Computed values

1. orthorhombic Gd3 Rb1 S5 (space group Cmcm): PBE ΔHf -1.95 eV per atom
2. hexagonal Mn1 Tl3 Zr5 (space group P6_3/mcm): r2SCAN ΔHf -0.11 eV per atom
3. NaNbS2 (space group P63/mmc): HSE06+D3 ΔHf -1.48 eV per atom
4. CsSnCl3 (space group P-3m1): PBE ΔHf -1.44 eV per atom
5. monoclinic Bi1 Br3 Pt1 Te5 (space group Cc): r2SCAN+D4 ΔHf -0.35 eV per atom
6. LaCoGe (space group P4/nmm): r2SCAN ΔHf -0.60 eV per atom
7. cubic Cd1 O4 Y2 (space group Fd-3m): r2SCAN+U ΔHf -3.13 eV per atom
8. orthorhombic Bi2 Cs1 Na1 Pd1 (space group Cmcm): r2SCAN+rVV10 ΔHf -0.44 eV per atom
9. orthorhombic potassium hexafluorophosphate (space group Immm): r2SCAN ΔHf -3.01 eV per atom [measured: KPF6 (phase not stated): formation enthalpy = -2350.6 kJ/mol, or -3.0453 eV/atom]
10. trigonal Ba2 Rh1 Se6 Ta1 (space group P-3m1): r2SCAN+rVV10 ΔHf -1.41 eV per atom
11. VO2 (space group Pmn21): PBE ΔHf -2.19 eV per atom [measured: V2O4 (P21/c): formation enthalpy = -342 kcal/mol (298 K)]
12. orthorhombic osmium(IV) oxide (space group Pbcn): r2SCAN ΔHf -1.01 eV per atom [measured: OsO2 (tetragonal, P42/mnm): formation enthalpy = -295 kJ/mol, or -1.019 eV/atom (298 K)]